First-principles data

* BaS(100) covered by Ru(0001): r²SCAN+rVV10 minimum interfacial distance 2.46 Å, dipole potential step across the interface 3.05 eV
* strontium thioaluminate (SrAl2S4) (space group Cccm): r²SCAN+rVV10 cell volume per atom 23.2 Å³/atom
* KZnF3(110) covered by Nb2AlC(0001), lattice match 2: r²SCAN+rVV10 minimum interfacial distance 2.17 Å, dipole potential step across the interface -0.0292 eV
* I41/amd Sn(100) on I-42d ZnGeAs2(101): r²SCAN+rVV10 (remark: this method failed a lab check: work of separation) ideal work of separation 0.635 J m⁻²
* CaI2 on WSi2N4: r²SCAN+rVV10 E_b 12.5 meV Å⁻², interfacial distance 3.55 Å, interlayer dipole step 0.0348 eV
* MgSe2(100)/Ge(100) heterointerface: r²SCAN+rVV10 with HSE06 band edges valence band offset (MgSe2 relative to Ge) -0.899 eV, conduction band offset (MgSe2 relative to Ge) 1.10 eV
* Ga0.6875In0.3125As/GaAs interface, coherently strained to (001)-oriented In0.125Al0.875As: HSE06 + SOC conduction band offset (GaAs relative to Ga0.6875In0.3125As) 0.262 eV, valence band offset (Ga0.6875In0.3125As relative to GaAs) 0.0370 eV, theoretical energy gap of Ga0.6875In0.3125As 0.839 eV, theoretical energy gap of GaAs 1.14 eV
* Lu2WO6(001) covered by Al(111): r²SCAN+rVV10 minimum interfacial distance 1.76 Å, dipole potential step across the interface 0.403 eV
* Pt(111) covered by Pt2B(0001), lattice match 2: r²SCAN+rVV10 ideal work of separation 3.96 J m⁻², minimum interfacial distance 2.58 Å, V_CPD -0.415 eV
* BN/WSSe heterobilayer: r²SCAN+rVV10 with HSE06 band edges conduction band offset (BN relative to WSSe) 2.26 eV
* PtSSe on Mo0.5W0.5S2: r²SCAN+rVV10 with HSE06 band edges conduction band offset (PtSSe relative to Mo0.5W0.5S2) 0.0789 eV
* GeSb2Te4(0001) covered by FeNi(101): r²SCAN+rVV10 (remark: this method failed a lab check: work of separation) ideal work of separation 1.42 J m⁻²
* monolayer HfS2 on Au(110): r²SCAN+rVV10 work of adhesion W_adh for rigid separation 0.727 J m⁻², vertical separation d_z at the interface 2.42 Å, WF of the contact 5.04 eV, vacuum level (VL) shift due to the added sheet 0.0532 eV
* polar orthorhombic hafnia-type ZrO2(100) with a Cu(001) overlayer: r²SCAN+rVV10 (remark: this method failed a lab check: a work of adhesion's change between two substrates) ideal work of separation 1.05 J m⁻², interfacial work of adhesion (bounded above by 2γ of the metal) 1.05 J m⁻², equilibrium contact angle 119 deg [experiment: Cu on ZrO2: work of adhesion = 0.65 J/m² (liquid metal)]
* InGaSb2(001) [zincblende (100)]/Te(10-10) heterointerface: r²SCAN+rVV10 with HSE06 band edges valence band offset (InGaSb2 relative to Te) 0.379 eV, conduction band offset (InGaSb2 relative to Te) 0.0794 eV
* Te2SO7(010) covered by YGe3(010): r²SCAN+rVV10 minimum interfacial distance 2.30 Å, dipole potential step across the interface -5.75 eV
* R-3m Y2C(10-14) on P63mc InN(10-10), fit 3: r²SCAN+rVV10 with HSE06 band edges (remark: this method failed a lab check: a barrier's change between two metals on one substrate) electron injection barrier -1.16 eV, hole injection barrier 1.84 eV
* Fm-3m LaSb(100) on R-3 CaSnO3(0001): r²SCAN+rVV10 with HSE06 band edges (remark: this method failed a lab check: a barrier's change between two metals on one substrate) electron injection barrier 0.663 eV, hole injection barrier 4.14 eV
* Rh(111) on ZnTiO3(10−14) (ilmenite structure): r²SCAN+rVV10 with HSE06 band edges electron injection barrier 1.88 eV
* InOBr/PtTeSe heterobilayer: r²SCAN+rVV10 with HSE06 band edges (remark: this method failed a lab check: barrier for holes) valence band offset (PtTeSe relative to InOBr) 2.27 eV
* RbBr(110)/LaYO3(100) heterointerface: r²SCAN+rVV10 with HSE06 band edges valence band offset (RbBr relative to LaYO3) -1.13 eV, conduction band offset (RbBr relative to LaYO3) -2.12 eV
* Ge0.25Si0.75/Sn0.0625Ge0.9375 interface, coherently strained to (001)-oriented Ge0.25Si0.75: HSE06 + SOC conduction band offset (Sn0.0625Ge0.9375 relative to Ge0.25Si0.75) 0.305 eV, valence band offset (Ge0.25Si0.75 relative to Sn0.0625Ge0.9375) -0.924 eV, theoretical energy gap of Ge0.25Si0.75 1.02 eV, theoretical energy gap of Sn0.0625Ge0.9375 0.401 eV
* β-Al0.5In0.25Ga1.25O3/β-Ga1.5Al0.5O3 interface, coherently strained to (−201)-oriented β-Al0.75Ga1.25O3: a dielectric-dependent hybrid + SOC (remark: this method failed a lab check: barrier for holes) valence band offset (β-Al0.5In0.25Ga1.25O3 relative to β-Ga1.5Al0.5O3) 0.261 eV
* NbP(001) on MgSb2O6(100): r²SCAN+rVV10 with HSE06 band edges (remark: this method failed a lab check: a barrier's change between two metals on one substrate) electron injection barrier -0.231 eV, hole injection barrier 3.50 eV